Computed values

Q: What does PBEsol give for V_Sc^× in Ga3 Rh2 Ru1 Sc3 (P-62m) (27-atom supercell, referenced to the pure elements)?
A: The E_f is 3.3 eV.

Q: What does GAM give for Se_S^× (site 4 of 4) in Hf2 S4 Se2 Sn1 (P3m1) (36-atom supercell, referenced to the pure elements) (remark: doubtful: it includes the strain energy of another functional's geometry)?
A: The E_f is 0.5 eV.

Task: estimate the SG4 result for H_i^× in B2 Ni1 Ru2 (P4/mbm) (40-atom supercell, referenced to the pure elements) (remark: doubtful: it includes the strain energy of another functional's geometry).
Answer: E_f 0.3 eV

Task: estimate the r²SCAN result for a neutral Cu interstitial in Ba2TaAs3 (Cmcm) (24-atom cell, from the pure elements).
Answer: E_f 1.3 eV

Task: estimate the N12 result for O_i^× in Al1 C2 K1 O6 (R-3) (40-atom supercell, referenced to the pure elements).
Answer: E_f 2.3 eV

Task: estimate the HSE06+D3(BJ) result for Cu_i^× in Ag1 O5 Se2 (P-1) (32-atom supercell, referenced to the pure elements) (remark: doubtful: it includes the strain energy of another functional's geometry).
Answer: E_f -1.8 eV

Task: estimate the HSE06 result for V_O^× (2-fold site) in KSbO3-type KBiO3 (60-atom supercell, referenced to the pure elements) (remark: doubtful: it includes the strain energy of another functional's geometry).
Answer: E_f 1.8 eV

Task: estimate the HSE06 result for a neutral Al vacancy (site 3 of 4) in In2Al4N3P3 (P3m1) (48-atom cell, from the pure elements) (remark: doubtful: it includes the strain energy of another functional's geometry).
Answer: E_f 5.6 eV

Q: What does PBEsol give for Pd_Cr^× in Cr1 Pd6 Sn1 (P4/mmm) (32-atom supercell, referenced to the pure elements)?
A: The E_f is 0.2 eV.

Q: What does r2SCAN+D3(BJ) give for V_Se^× (site 5 of 6) in Ga7 In1 Se6 Te2 (P1) (32-atom supercell, referenced to the pure elements) (remark: doubtful: it includes the strain energy of another functional's geometry)?
A: The E_f is 3.4 eV.

Task: estimate the HSE06 result for Ir_Mn^× in Hf3 Ir2 Mn1 (P4/mmm) (24-atom supercell, referenced to the pure elements) (remark: doubtful: it includes the strain energy of another functional's geometry).
Answer: E_f -2.2 eV

Q: What does r²SCAN give for V_Co^× (site 1 of 3) in Al6 Co3 Rh1 Ru2 (Pm) (36-atom supercell, referenced to the pure elements)?
A: The E_f is 1.5 eV.